Simulation summary

rhombohedral ordered Sn0.375Ge0.0625Si0.5625 in R3m, rhombohedral; PET-MAD-S 1.6 (machine-learned potential); frequency of the lowest Γ-point optical mode (negative values denote imaginary frequencies) 23.04 cm⁻¹
rhombohedral ordered Sn3P0.5As1.5 in R-3m, rhombohedral, at 0.5 GPa; r²SCAN (remark: doubtful); electronic DOS in a window of about ±0.2 eV centered on the Fermi energy 0.260 states/eV per atom
CuAu-type In0.5Ga0.5As; rev-vdW-DF2; mean atomic volume 26.7 Å^3/atom
MgZnSiGeO6 in R3, -3% biaxial strain in the (0001) plane; GGA-PBE; calculated direct band gap 3.829 eV